DFT results

We ran r2SCAN+rVV10 on the (010) surface of Ca3Al2Si2 (Immm) (6.7 Å film) and found that its density of states within about 0.2 eV of the Fermi level is 0.521 states/eV per atom. When the SrMgAu2Zn2 (11-20) surface (P-3m1, trigonal) (film 9.0 angstroms in thickness) is calculated with PET-OMAD-S (machine-learned potential), the surface energy is 0.90 J/m2. We ran HSE06 on Ag replacing vanadium in fergusonite-type yttrium orthovanadate (1/4 substitution) and found that its calculated gap between filled and empty levels is 1.590 eV. When the Mn3Ni (0001) surface (P6_3/mmc, hexagonal) (film 7.8 angstroms in thickness) is calculated with r²SCAN, the surface energy is 2.98 J/m2. When Ti substituting for Al (site 2 of 2) in D022 VAl3 (I4/mmm) (1 in 27) is calculated with r²SCAN, the substitution energy is 0.73 eV. When the (11-20) surface of HfPd4Al3 (R-3m) (4.4 Å film) is calculated with HSE06, the density of states within about 0.2 eV of the Fermi level is 0.464 states/eV per atom. When a (100) surface slab of CaZn2GaSi (~8 Å thick, indexed on the ordered crystal's axes, outermost Ca replaced by Ba) is calculated with HSE06, the work function is 3.35 eV. When ordered ZnSe0.5Te0.5 (I-42d, tetragonal) is calculated with PET-MAD-S 1.6+D3(BJ) (machine-learned potential), the shear modulus (Hill average) is 26.98 GPa, the Young's modulus (Hill average) is 69.60 GPa, the elastic constant C11 is 78.02 GPa, the elastic constant C12 is 43.60 GPa, the elastic constant C13 is 43.84 GPa and the elastic constant C33 is 78.52 GPa. When the Zr4CoNi (100) surface (I422, tetragonal) (film 12.7 angstroms in thickness) is calculated with HSE06, the calculated band gap is 0.00 eV. We ran PBEsol on a neutral vacant C site in Zr2PbC MAX phase (supercell size: 32 atoms) and found that its density of states within about 0.4 eV of the Fermi level is 0.503 states/eV per atom. We ran optB86b-vdW on the ordered Hf0.5Ti0.5Ag (110) surface (P4mm, tetragonal) (film 9.4 angstroms in thickness) (remark: doubtful: it includes the strain energy of another functional's geometry) and found that its surface energy is 1.84 J/m2. We ran optPBE-vdW on Sb replacing P in ordered PuAs0.75P0.25 (Pm-3m, cubic) (1/4 substitution) and found that its density of states within about 0.4 eV of the Fermi level is 2.884 states/eV per atom, its spin polarisation near the Fermi level is 97.73 %, its net spin moment of the cell is 79.9 μB and its largest spin moment on one atom is 4.994 μB. When Sn replacing As in RbK2Cu3As2 (R-3m, rhombohedral) (1/8 substitution) is calculated with WC (remark: doubtful: it includes the strain energy of another functional's geometry), the substitution energy is 1.95 eV. We ran HSE06 on the (010) surface of ZrTaW2C4 (P21/m) (6.2 Å film) (remark: doubtful: it includes the strain energy of another functional's geometry) and found that its surface energy is 3.10 J/m2. We ran HSE06 on a neutral vacant O site in LaAg2O4 (C2/c, monoclinic) (28-atom cell, chemical potentials of the pure elements) (remark: doubtful: it includes the strain energy of another functional's geometry) and found that its formation energy is -0.29 eV. We ran HISS on the Zr5FePt2 (100) surface (Pbam, orthorhombic) (film 10.7 angstroms in thickness) and found that its work function is 3.02 eV. We ran GAM on Sn2PtS6 (C2/m) (remark: doubtful) and found that its hole mass (harmonic mean over directions) is 1.333 m_e. When Ni5Cu7 (P3m1) is calculated with PBEsol, the lattice constant a is 2.482 Å and the lattice constant c is 24.49 Å. When a neutral vacant S site (site 6 of 7) in Nb2Mo2S7Se (Pm, monoclinic) (supercell size: 24 atoms) is calculated with optB86b-vdW, the density of states within about 0.4 eV of the Fermi level is 0.499 states/eV per atom. When a neutral Mg vacancy (5-fold site) in CaMg4Rh (Pmma) (24-atom cell) is calculated with HISS, the density of states within about 0.4 eV of the Fermi level is 0.415 states/eV per atom. We ran r²SCAN on V7Fe6 (R-3m, rhombohedral) (remark: doubtful) and found that its formation energy is 0.00 eV/atom. We ran TM on Cu substituting for Co (site 1 of 4) in Co7Ge4 (P-6m2) (1 in 21) and found that its density of states within about 0.4 eV of the Fermi level is 0.946 states/eV per atom, its spin polarisation near the Fermi level is -31.34 %, its net spin moment of the cell is 11.71 μB and its largest spin moment on one atom is 1.091 μB. When the Rh2O3(II)-type ferric oxide (100) surface (film 13.8 angstroms in thickness) is calculated with PBEsol, the magnetic moment is 0.60 μB/atom. We ran PBEsol on the RuPtNi3Al5 (110) surface (P4mm, tetragonal) (film 8.4 angstroms in thickness) and found that its surface energy is 1.79 J/m2. We ran PBEsol+DMFT on Nb4SiC2 (Cmcm, orthorhombic) and found that its largest lasting moment of a d shell in the paramagnet is 0.071 μB and its largest instantaneous moment of a d shell is 1.688 μB. When ZrRh5Si (P4/mmm, tetragonal) is calculated with r²SCAN, the lattice constant a is 3.975 Å and the lattice constant c is 6.607 Å. When VSnSe4 (P-1, triclinic) is calculated with r²SCAN, the density of states within about 0.4 eV of the Fermi level is 0.542 states/eV per atom, the spin polarisation near the Fermi level is 55.28 % and the largest spin moment on one atom is 1.507 μB. When Ca4RhAu3 (R-3m, rhombohedral) is calculated with HISS, the density of states within about 0.4 eV of the Fermi level is 0.375 states/eV per atom. When a 2D form of AsSeCl (C2/m, monoclinic) (number of layers: 3) is calculated with PBEsol+D3, the electron effective mass is 0.24 m_e. When neutral interstitial O in Ca3Mg3In8 (C2/m, monoclinic) (28-atom cell, chemical potentials of the pure elements) is calculated with MACE-MPA-0 (machine-learned potential), the formation energy is -4.76 eV. We ran WC on the Cs2TlAs (010) surface (P2_1/m, monoclinic) (film 9.9 angstroms in thickness) (remark: doubtful: it includes the strain energy of another functional's geometry) and found that its surface energy is 0.24 J/m2. We ran PET-OMat-S (machine-learned potential) on Ca2Cu8SbAs3 (Amm2, orthorhombic) and found that its volume is 16.5 Å³/atom.